{"formula": "MnP-type NiSi", "sg": "Pnma, no. 62", "xc": "GGA-PBEsol", "DOS within ~0.2 eV of E_F [states/eV per atom]": 0.258}
{"formula": "NbWS4", "case": "free-standing 2D crystal, in-plane ε_xx = ε_yy = +4%", "xc": "DFT-LDA", "DOS within ~0.2 eV of E_F [states/eV per atom]": 0.390}
{"formula": "Ta2W2CN", "sg": "P2/m, no. 10", "case": "uniaxially strained by -1.5% along [100]", "xc": "GGA-PBEsol", "DOS within ~0.2 eV of E_F [states/eV per atom]": 0.419, "energy relative to the unstrained structure [meV per atom]": 3.011, "tension-positive uniaxial stress [GPa]": -5.169}
{"formula": "Cu3S2", "sg": "P4mm, no. 99", "xc": "WC", "DOS within ~0.2 eV of E_F [states/eV per atom]": 0.595}
{"formula": "TaNb3C4", "sg": "Cmmm, no. 65", "case": "+2% equibiaxial strain in (001)", "xc": "PBEsol+SOC", "DOS within ~0.2 eV of E_F [states/eV per atom]": 0.369}
{"formula": "Ge3C", "sg": "P-6m2, no. 187", "xc": "GGA-PBE", "remark": "doubtful", "DOS within ~0.2 eV of E_F [states/eV per atom]": 0.247}
{"formula": "Ta3VC4", "sg": "C2/m, no. 12", "xc": "GGA-PBEsol", "DOS within ~0.2 eV of E_F [states/eV per atom]": 0.425}
{"formula": "TiSbI", "sg": "P3m1, no. 156", "case": "external pressure of 1 GPa", "xc": "DFT-LDA", "DOS within ~0.2 eV of E_F [states/eV per atom]": 0.675, "⟨v_F⟩ [10⁵ m/s]": 2.817}
{"formula": "Lu6ZnInC2", "sg": "P4/mmm", "case": "+2.25% shear strain between [001] and [110]", "xc": "SCAN", "DOS within ~0.2 eV of E_F [states/eV per atom]": 0.630}
{"formula": "IrCoNiSi6", "sg": "Imm2, no. 44", "xc": "GGA-PBEsol", "DOS within ~0.2 eV of E_F [states/eV per atom]": 0.262}
{"formula": "ZnAuAlO4", "sg": "R3m", "xc": "GGA-PBEsol", "DOS within ~0.2 eV of E_F [states/eV per atom]": 0.309}
{"formula": "InGaNAs", "sg": "P3m1, no. 156", "case": "uniaxially strained by +2.4% along [11-20]", "xc": "GGA-PBEsol", "DOS within ~0.2 eV of E_F [states/eV per atom]": 0.120, "energy relative to the unstrained structure [meV per atom]": 2.558, "tension-positive uniaxial stress [GPa]": 1.956}